DFT results

## corundum-type V2O3 (R-3c), (10-11) surface, 7.9 Å film
r2SCAN meta-GGA results
remark: doubtful
WF: 4.40 eV
measured: V2O3 (R-3c): work function 4.9 eV (average for clean surface)

## alpha-Cu3V2O8 (P-1)
DFT (PBEsol) results
remark: doubtful: the cells may be in different spin or electronic states, so their differences needn't come from the stated change
mean density of states in a window of roughly ±0.4 eV centred on E_F: 0.319 states/eV per atom
degree of spin polarisation around E_F: -37.34 %
largest local spin magnetic moment μ_spin: 0.505 Bohr magnetons

## Rh2P2SeS (No. 4)
mBJ results
remark: doubtful
hole effective mass (harmonic mean over directions): 0.481 m₀

## Au2Ti3Zr3 (No. 25), neutral Zr antisite on the Au site (site 1 of 2), 32-atom simulation cell, with respect to the elemental phases
WC results
remark: doubtful: it includes the strain energy of another functional's geometry
defect formation energy: 2.16 eV

## Al2Ru3Mo(110) slab (No. 123), 8.4-Å-thick slab
DFT (PBEsol) results
remark: doubtful: this method may have relaxed the cell to another structure than the given one
mean density of states in a window of roughly ±0.2 eV centred on E_F: 0.925 states/eV per atom

## ZrO2 (P42/nmc), Ni substituting for Zr, 1 in 8
HSE06 hybrid DFT results
theoretical occupied-unoccupied gap: 0.000 eV
M_tot per cell: 4 Bohr magnetons
largest local spin magnetic moment μ_spin: 2.079 Bohr magnetons

## SnZnFeO4 (No. 74), Sn-site Pb, sublattice concentration 1/4
r2SCAN meta-GGA results
mean density of states in a window of roughly ±0.4 eV centred on E_F: 0.131 states/eV per atom
degree of spin polarisation around E_F: -98.55 %
M_tot per cell: 18 Bohr magnetons
largest local spin magnetic moment μ_spin: 3.791 Bohr magnetons

## Ni3Fe (Cm), neutral Ni vacancy (site 2 of 4), 32-atom cell
r2SCAN meta-GGA results
mean outward displacement of first-shell atoms from the defect site: -0.023 Å
largest atomic shift in the host crystal: 0.080 Å

## Zn5Ag7Sr (No. 5)
r2SCAN meta-GGA results
lattice parameter a: 10.67 Å
lattice parameter b: 9.386 Å
c-axis lattice parameter: 5.198 Å

## ScHfTe4 (P2/m)
r²SCAN+D3(BJ) results
mean interlayer spacing ⟨d⟩: 6.617 Å

## AlGaLa2Si4 (No. 38)
PET-MAD-S 1.6 (machine-learned potential) results
isotropic shear modulus μ (Hill approximation): 45.99 GPa
E_VRH: 111.4 GPa
highest Gamma-point phonon wavenumber of the calculated cell: 344.6 1/cm
energy relative to the composition-weighted average of La2GaAl5 and La2GaSi5 in their Amm2 forms: -24.39 meV per atom
Voigt-Reuss-Hill Poisson ratio ν_VRH: 0.211
speed of sound (longitudinal, polycrystalline): 5.000 km/s

## Ti2Pt3Zn (C2/m), (100) surface, 12.3 Å film
HSE06 hybrid DFT results
remark: doubtful: it includes the strain energy of another functional's geometry
specific surface energy: 1.94 J/m2

## Ge2Si5(100) slab (No. 12), 15.7 Å thick hydrogen-passivated film
r2SCAN meta-GGA results
conduction band minimum below the vacuum level: 3.67 eV

## Ca2GeS4 (Fddd), (001) surface, 3.8 Å film
HSE06 hybrid DFT results
theoretical bandgap energy: 3.49 eV

## Ga3BN3P (No. 156)
HSE06 hybrid DFT results
lattice parameter a: 3.182 Å
c-axis lattice parameter: 10.54 Å
calculated density: 5.260 g/cm³
mean nearest-neighbour distance: 1.859 Å
minimum nearest-neighbour distance: 1.584 Å

## pyrite PtN2, Pt-site Mn, sublattice concentration 1/16
DFT (PBEsol) results
ΔE_sub: -0.61 eV